Task: estimate the optB86b-vdW result for a bilayer of MoSSe (S-Mo-Se from the bottom) on MoSSe (Se-Mo-S from the bottom) in AbA AbA stacking (at -4% biaxial strain, sites lettered from the bottom, anions in capitals) (remark: not checked against measurements; sensitive to the choice of valence shells).
Answer: total energy relative to the AbA BcB configuration 64.68 meV per unit cell and distance from the top atomic plane of the lower layer to the bottom atomic plane of the upper layer 3.633 Å